r²SCAN+rVV10 gives polar o-HfO2 co-doped on the cation sublattice with Mg (3.12%) and Ta (6.25%) (zero external stress, random alloy modelled by one Hf29Ta2MgO64 SQS) a mean Bader charge on Ta atoms of 3.04 e, a mean Bader charge on Hf atoms of 2.73 e, a mean Bader charge on Mg atoms of 1.78 e and a mean Bader charge on O atoms of -1.36 e.